## monoclinic HfO2 (space group P21/c), Si on Hf's site next to Ta on Hf's site, charge 0, spin 1/2, about C1 symmetry, nucleus: O with 3 Hf at 2.06 to 2.14 Å, 2.72 Å from the atom with the most spin
r²SCAN on HSE06 geometries results
e²qQ/h for ¹⁷O: -0.97 MHz
Voronoi spin population of the atom: 0.037 electrons

## α-quartz SiO2, defect pair of Hf substituting for Si and Hf substituting for Si, charge -1, spin 1/2, about C1 symmetry, nucleus: O with 2 Hf at 1.93 to 1.97 Å, 1.97 Å from the atom with the most spin
r²SCAN on HSE06 geometries results
remark: the sign means little, as η is near 1
e²qQ/h for ¹⁷O: 1.43 MHz

## wurtzite ZnO, Os substituting for Zn, charge +3, spin 1/2, about Cs symmetry, nucleus: O with 4 Zn at 1.93 to 1.99 Å, 3.94 Å from the atom with the most spin, mean of 2 alike
r²SCAN on HSE06 geometries results
e²qQ/h for ¹⁷O: -0.44 MHz
Voronoi spin population of the atom: 0.005 electrons

## monoclinic ZrO2 (space group P21/c), Ga substituting for Zr, charge +1, spin 1, about C1 symmetry, nucleus: O with 1 Ga at 1.89 Å and 2 Zr at 2.14 to 2.15 Å, 2.62 Å from the atom with the most spin
r²SCAN on HSE06 geometries results
remark: a lower, rearranged state exists
e²qQ/h for ¹⁷O: -3.03 MHz
Voronoi spin population of the atom: 0.107 electrons

## corundum (Al2O3), defect pair of Ca substituting for Al and C substituting for Al, charge -3, spin 1/2, about C1 symmetry, nucleus: O with 1 C at 1.41 Å, 2 Al at 1.85 to 1.92 Å and 1 Ca at 2.12 Å, 1.41 Å from the atom with the most spin
r²SCAN on HSE06 geometries results
e²qQ/h for ¹⁷O: -7.71 MHz
Voronoi spin population of the atom: 0.061 electrons

## rutile TiO2 (space group P42/mnm), Ru on Ti's site, charge +1, spin 3/2, about D2h symmetry, nucleus: O with 1 Ru at 1.96 Å and 2 Ti at 1.99 Å, 1.96 Å from the atom with the most spin, mean of 2 alike
r²SCAN on HSE06 geometries results
e²qQ/h for ¹⁷O: -4.00 MHz
Voronoi spin population of the atom: 0.089 electrons

## HfZrO4 (space group Pc), Sc on Hf's site, polar orthorhombic phase, Hf and Zr in alternate (001) planes, charge 0, spin 1/2, about C1 symmetry, nucleus: O with 1 Hf at 2.02 Å, 1 Zr at 2.12 Å and 1 Sc at 2.16 Å, 2.69 Å from the atom with the most spin
PBEsol on HSE06 geometries results
remark: a lower, rearranged state exists; the sign means little, as η is near 1
e²qQ/h for ¹⁷O: -0.21 MHz

## rutile GeO2 (space group P42/mnm), Rh on Ge's site, charge +1, spin 1, about D2h symmetry, nucleus: O with 3 Ge at 1.88 to 1.91 Å, 3.45 Å from the atom with the most spin, mean of 4 alike
r²SCAN on HSE06 geometries results
e²qQ/h for ¹⁷O: 7.85 MHz
Voronoi spin population of the atom: 0.009 electrons